First-principles data

rock salt-type GaN:Be,Hf (4.17% Be, 4.17% Hf, relative to all cations), unstressed, disorder represented by a single Ga₄₄Be₂Hf₂N₄₈ quasirandom cell by PBEsol (remark: the same calculation in r2SCAN+rVV10 missed its lab check) => energy relative to the wurtzite phase 772.9 meV per formula unit
amorphous oxide of Ga and Zn in the atomic ratio 5:1, Ga atom (bonded to 4 O; to 5 O without the defect; 2.21 Å from the defect) at an O vacancy (charge 0; the missing O was bonded to 3 Ga; nearest metals Ga at 1.5 Å, Ga at 1.6 Å, Ga at 2.2 Å, Ga at 3.1 Å and Zn at 3.5 Å) by r2SCAN (remark: not checked against measurements; a learned potential made the glass; with the core hole its sign may differ) => initial-state Ga 1s binding-energy shift (relative to its element's mean in the defect-free film) 0.27 eV, initial-state Ga 1s binding-energy shift (relative to the same atom without the defect) 0.22 eV
amorphous oxide of In and Ga in the atomic ratio 1:2, mean spectrum of 8 random O atoms, quenched structure 2, no defects, broadening of 1 eV, energy axis shifted so the ZnO peak matches experiment by r2SCAN with a full core hole (remark: such values missed their lab check; a learned potential made the glass) => onset of the O K-edge absorption (where the cross-section reaches 0.25 Mb) 531.96 eV, centroid of the O K-edge absorption (over 528 to 548 eV) 538.77 eV, peak energy of the O K-edge absorption (the only peak) 534.7 eV
aqueous cleavage of the Si-Si bond of Si(OH)3-SiH2PH2 (a cluster model of phosphorus-doped silicon) by F⁻, 3 additional explicit water molecules, 1 M etchant, associative mechanism by DLPNO-CCSD(T)/CBS//B3LYP-D4 plus ωB97M-V/SMD solvation (remark: this method missed its lab check; the change with temperature is unreliable) => log10 of the Eyring rate per bond in s⁻¹ (80 °C, 1 mol/L of etchant) 4.7
Ti substituting for Zr in amorphous Zr₄₁Si₁₁N₄₈, sample mean, one value per site by r2SCAN (remark: a learned potential made the glass) => Bader charge of Ti 1.88 e, Bader volume of Ti 8.9 Å³, magnetic moment of Ti 0 μB, distance from Ti to its nearest atom 1.94 Å
cubic Al₂La in Fd3̄m, interstitial O atom complexed with an Al vacancy by r2SCAN (remark: not checked against measurements) => formation energy relative to that of O's most stable site (extreme Al-rich limit, where a native defect costs no energy) 1.87 eV, formation energy relative to that of O's most stable site (extreme La-rich limit, where a native defect costs no energy) 0.55 eV, formation energy relative to that of O's most stable site (chemical potentials midway between their two extremes) 1.21 eV
the gas-phase protolysis RuClF4 + HCl → RuCl2F3 + HF by ωB97M-V//ωB97X-D3(BJ) (remark: this method missed its lab check on transition metals' reaction enthalpies) => reaction enthalpy at 298 K -25.6 kJ/mol, Gibbs energy of reaction at 100 °C and 1 bar -29.1 kJ/mol, Gibbs energy of reaction at 200 °C and 1 bar -30.0 kJ/mol, Gibbs energy of reaction at 300 °C and 1 bar -31.0 kJ/mol, Gibbs energy of reaction at 400 °C and 1 bar -31.9 kJ/mol
(110)-oriented CuCl surface, ligand transfer Cl* + BBr3 → Br* + BClBr2, which hands Br to a top Cu atom (originally bonded to 3 Cl), lateral cell area of 1.60 nm² by r2SCAN+rVV10 (remark: this method missed its lab check on barriers; includes a rearrangement after desorption; the ligand ends on another atom; the whole slab distorted, so it may not be the real surface) => overall barrier (largest rise from any state to a later one, desorption included) 0.53 eV
amorphous In-Ga-Zn oxide (In:Ga:Zn = 1:3:2), O atom (bonded to 2 Ga and 1 Zn at 1.85 to 1.94 Å), defect-free, quenched sample 6 by LAK on r2SCAN geometries (remark: such values missed their lab check; a learned potential made the glass; the sign means little, as η is near 1) => quadrupole coupling C_Q of ¹⁷O 5.43 MHz
Ti substituting for Sc at the coincidence interface of Al3Sc(111) with Ta-terminated WC-type TaN(0001), one solute atom per 0.87 nm², matched at 1:4 surface cells, rotated by 0°, TaN strained by -1.6% and -1.6% by RPBE (remark: the same calculation in r2SCAN missed its lab check; an idealized interface, with no sites tried inside the TaN; the conductor would break within itself first) => Rice-Wang change in the work of separation per solute atom (negative if embrittling) (solute on the TaN fracture surface) 2.46 eV
amorphous In-Ga-Zn-O (In:Ga:Zn = 4:2:3), In atom (neighbours O at 2.09, 2.11, 2.13 and 2.14 Å; nearest metal Zn at 3.11 Å; 2.34 Å from the defect) at an O vacancy (charge +2; the missing O was bonded to 1 In, 1 Ga and 1 Zn; nearest metals In at 2.3 Å, Zn at 2.7 Å, Zn at 2.7 Å, Ga at 3.2 Å and Ga at 3.4 Å) by HSE06 on r2SCAN geometries (remark: such values missed their lab check, which had only other elements; a learned potential made the glass; includes a lasting rearrangement of the glass; the sign means little, as η is near 1) => quadrupole coupling C_Q of ¹¹⁵In 222 MHz, field-gradient asymmetry η 0.90
baddeleyite-type HfO₂, Lu-for-Hf substitution, charge +1, spin 1, about C1 symmetry, nucleus: O with 3 Hf at 2.04 to 2.17 Å, 2.72 Å from the atom with the most spin by HSE06 (remark: a lower, rearranged state exists) => principal ¹⁷O hyperfine value (smallest in size) -0.28 MHz, principal ¹⁷O hyperfine value (middle in size) 0.35 MHz, principal ¹⁷O hyperfine value (largest in size) -18.4 MHz, core-polarization part of the isotropic ¹⁷O hyperfine coupling 5.34 MHz